Calculated properties

Q: What does r²SCAN+rVV10 give for a short-circuited Ru(0001)/Hf0.5Zr0.5O2(111)/Ru(0001) capacitor with a polar Pca2_1 film (6 cation planes thick, ordered alloy, hcp Ru strained to fit the film, abrupt single-domain model, polarization counted from cubic fluorite, with Sr in place of all the outermost cations and 1 O removed for each outermost cation at its top interface, polarized away from the top interface, polarity named as it started) (remark: not checked against measurements)?
A: The mean bulk cation–anion polar displacement along the out-of-plane direction is 0.17 Å.

Task: estimate the r²SCAN on HSE06 geometries result for a complex of a Hf-on-Al substitution and a Sc-on-Al substitution (HfAl–ScAl) in wurtzite AlN (charge -1, spin 1, about Cs symmetry, nucleus: Al with 4 N at 1.80 to 1.91 Å, 3.2 Å from the atom with the most spin, mean of 2 alike) (remark: the isotropic part lacks core polarization).
Answer: ²⁷Al isotropic hyperfine coupling constant 14.2 MHz and b(²⁷Al) = (A_∥ − A_iso)/2 0.81 MHz

Task: estimate the r²SCAN molecular dynamics result for the N knock-on in BN (hexagonal BN structure, bonded to 3 B, 192-atom cell at 0 K, at r2SCAN+rVV10's lattice, kicked about 3° off [11-20], 33° from pointing at a bonded neighbour, on a line that passes 0.1 Å from the N atom 2.5 Å ahead, one trajectory after a recoil of 32.6 eV).
Answer: potential energy relative to the perfect crystal at 26.96 fs 23.99 eV, potential energy relative to the perfect crystal at 39.43 fs 22.60 eV, potential energy relative to the perfect crystal at 58.53 fs 20.29 eV, potential energy relative to the perfect crystal at 87.07 fs 19.05 eV, potential energy relative to the perfect crystal at 130.94 fs 17.65 eV and potential energy relative to the perfect crystal at 195.63 fs 15.13 eV

Task: estimate the r²SCAN ΔSCF on r²SCAN+rVV10 geometries result for a P atom (bonded to 3 Cl) of intact adsorbed PCl3 on hydroxylated m-HfO2(-111) with terminal and bridging OH coverages of 2.3 and 2.3 nm⁻² (surface coverage 0.76 nm⁻²) (remark: not checked against measurements; at best metastable, as a reacted form is lower).
Answer: P 2p3/2 CLS in the initial-state approximation, relative to P bonded to 3 Cl in an isolated PCl3 molecule 0.42 eV

Task: estimate the harmonic transition-state theory on r²SCAN+rVV10//rev-vdW-DF2 result for the reaction (CH3)2NNH2* → N(CH3)2* + NH2* on Mo(110) precovered with 10.7 F per nm² (1.12 nm² cell) (remark: the same calculation in rev-vdW-DF2 missed its lab check on clean surfaces' barriers; the layer rearranges into a higher form than its reference, and a lower one may exist; the layer has a lower arrangement that the search missed; may be too fast, as any rise to the separated fragments isn't counted).
Answer: lg(k_fwd/s⁻¹) at 200 °C 7.8, lg(k_fwd/s⁻¹) at 300 °C 8.9 and lg(k_fwd/s⁻¹) at 400 °C 9.6

Task: estimate the r²SCAN on r²SCAN+rVV10 geometries result for an S atom (bonded to 2 C) of intact adsorbed thiophene on unpassivated germanium (100) in the p(2×2) tilted-dimer structure (surface coverage 0.78 nm⁻²).
Answer: S Bader charge (ground state) 0.01 e

Task: estimate the r²SCAN ΔSCF on r²SCAN+rVV10 geometries result for a surface O atom (bonded to Si, and to O of the adsorbate; 2.2 Å below the adsorbate-free surface's top heavy atom) beside adsorbed atomic O on α-quartz SiO2(10-10) carrying 7.6 nm⁻² of vicinal silanols (surface coverage 0.76 nm⁻²) (remark: its lab check passed, but had no case like this; at best metastable, as a reacted form is lower; a bond of the surface opens).
Answer: O 1s core-level shift excluding final-state screening, relative to the same line of the substrate 1.39 eV

Q: What does HSE06 give for the H-decorated V_N near the interface between Al2SiO5 and GaN(0001) (at a depth of 0.8 Å in GaN, measured from interface 2 between its N face (000-1) and Al2SiO5) (remark: one site in one model; its depth differs with its charge; not checked against measurements)?
A: The detachment energy of hydrogen as a free atom, with the charge state staying at -1 is 2.63 eV and the detachment energy of hydrogen as a free atom, with the charge state staying at -2 is 2.66 eV.

Task: estimate the harmonic transition-state theory on optB88-vdW//rev-vdW-DF2 result for the elementary step *Ti(CH3) → *Ti(CH2) + *H on the Si/Ti-terminated (131) facet of TiSi2 (C54 structure, a < b < c) (remark: the same calculation in rev-vdW-DF2 missed its lab check on barriers).
Answer: lg(k_fwd/s⁻¹) at 200 °C 2.4, lg(k_fwd/s⁻¹) at 300 °C 4.2, lg(k_fwd/s⁻¹) at 400 °C 5.4 and log10 of the backward rate constant in site⁻¹ s⁻¹ at 300 °C and unit coverages 9.3

Task: estimate the r2SCAN result for magnesium-doped HfO2 in the polar Pca2_1 phase, Mg on 6.25% of cation sites with compensating V_O on 3.12% of O sites (ε = +2% (biaxial), (111) film, Hf30Mg2O62 SQS supercell, uniform P reversal along the tetragonal-mediated path) (remark: the same calculation in r2SCAN+rVV10 missed its lab check; the tetragonal structure is distorted; real films switch at far lower fields).
Answer: intrinsic coercive field from the maximum slope of the switching path, forward 13.4 MV/cm and backward-switching intrinsic E_c, from the steepest gradient of the energy–polarization path 17.0 MV/cm

Task: estimate the PBEsol result for a single Zn adatom on Ru(0001) (remark: the same calculation in r2SCAN+rVV10 missed its lab check on barriers).
Answer: E_a for hopping along the fast-diffusion direction 0.099 eV

Q: What does PBE0-D3(BJ)/SMD//B3LYP-D4 give for the aqueous cleavage of the Si-Si bond of Si(OSiH3)(SiH3)(OH)-SiH3 (a cluster model of silicon with oxygen) by F⁻ (3 added explicit waters, c(etchant) = 1 mol/L, along the associative path) (remark: this method missed its lab check; no saddle was found, so a constrained structure stands in for it; in ωB97M-V/SMD it lies below a neighboring minimum, so is no barrier from that side)?
A: The G(TS1) − G(separated reactants) for Si–F formation at 25 °C is 30.3 kJ/mol.

Q: What does r2SCAN give for an O atom (bonded to 1 In, 1 Ga and 1 Zn; 3.58 Å from the defect) at an O vacancy holding one H (charge -1; as H on metal; the missing O was bonded to 2 In and 2 Zn; nearest metals In at 1.7 Å, In at 2.1 Å, Zn at 2.3 Å, Zn at 2.3 Å and In at 3.2 Å) in amorphous In-Ga-Zn-O (In:Ga:Zn = 4:2:3) (remark: not checked against measurements; a learned potential made the glass; metals trap two of the electrons, and in HSE06 such forms are almost never as stable as charge +1; without the cell's charged background, about 0.2 eV higher per unit of positive charge; with the core hole its sign may differ)?
A: The initial-state O 1s binding energy relative to the average for oxygen in the defect-free film is -0.24 eV and the initial-state O 1s core-level shift (CLS) from the same atom's binding energy in the pristine structure is -0.27 eV.

Q: What does PBEsol on r²SCAN geometries give for the Pd interstitial (Pd_i) in trigonal Ta2C in #164 (remark: not checked against measurements)?
A: The heat of solution of Pd from bulk palladium is 5.39 eV.

Q: What does r²SCAN on PBEsol geometries give for randomly distributed Sb_Si substitutional defects in cubic CoSi2 in #225 (Si-site fraction 18%, overall site fraction 12.1/100)?
A: The g(E_F), electronic density of states per atom at the Fermi level is 0.27 states/(eV atom).

Task: estimate the ωB97X-D3(BJ) result for the reactant adduct of the vapor-phase abstraction step Ga(CH3)3 + CF3 → Ga(CH2)(CH3)2 + CHF3 (multiplicity: doublet).
Answer: S − S(separated reactants) at 298 K and 1 bar -144.9 J/(mol K), Ga–C bond length (additional bond between the reactants) 2.65 Å, Ga–C Mayer BO (additional inter-reactant bond) 0.12, Hirshfeld charge of the first reactant fragment -0.13 e and integrated spin density on the atoms of reactant 1 0.13